Simulation summary

Task: estimate the r2SCAN result for NaZn4P3 [R-3m].
Answer: calculated smallest direct band-gap energy E_g,dir 1.16 eV

Q: What does r²SCAN, quasi-harmonic to first order give for NaLaS2 [R-3m]?
A: The r2SCAN-calculated average linear thermal expansivity at T = 300 K is 19.3 ppm/K, the r2SCAN Grüneisen parameter γ at 300 K is 1.46 and the thermal pressure coefficient αK_T at 300 K calculated with r²SCAN is 2.22 MPa/K.

Q: What does HSE06+D3 give for hexagonal K2O [#194]?
A: The calculated E_gap is 4.30 eV.

Task: estimate the r²SCAN+rVV10 result for hexagonal Y3H2 [#194].
Answer: V/N 20.5 A^3/atom

Q: What does rev-vdW-DF2 give for rhombohedral Hg3ZrF6 [#148]?
A: The calculated density is 7.30 g cm⁻³.

Q: What does HSE06 give for LaBiWO6 [Pc]?
A: The calculated smallest direct band-gap energy E_g,dir is 3.50 eV.

Task: estimate the r²SCAN, for the best-conducting or the mean polarisation result for tetragonal SnSbTe [#129].
Answer: energy of the lowest-lying plasmon mode for the most conducting or the mean polarization 5.41 eV

Q: What does r²SCAN+rVV10 give for trigonal TlSn2Te3 [#164]?
A: The magnetic moment per atom is 0.00 μ_B/atom.

Q: What does phonons alone in PBEsol, at 300 K give for tetragonal RbCo2P2 [#139]?
A: The electron mean free path at 300 K is 13.0 nm.

Q: What does r²SCAN+rVV10 give for rhombohedral TlTaCl6 [#148]?
A: The magnetic moment per atom is 0.00 μ_B/atom.

Task: estimate the r2SCAN result for monoclinic NaAsTe2 [#15].
Answer: magnetic moment per atom 0.00 μ_B/atom

Task: estimate the r2SCAN result for InGa3Se6 [P1] (remark: without LO-TO splitting).
Answer: maximum zone-center phonon frequency (no LO-TO splitting) 279 1/cm